First-principles data

At the PBE level, cubic CsKNiF₆ (No. 216) shows a calculated smallest direct gap of 1.791 eV.
According to PBE, rhombohedral SiC₄ (No. 160) (biaxially strained by -2% in the (0001) plane) has a calculated band gap of 0.3 eV.
At the GLLB-SC level, trigonal ScGe₂SbSe₅ (No. 156) shows a hole mass (harmonic mean over directions) of 0.452 m_e.
At the PBE level, tetragonal MnIr₅In₂B₂ (No. 127) shows a volume of 14 Å³ per atom.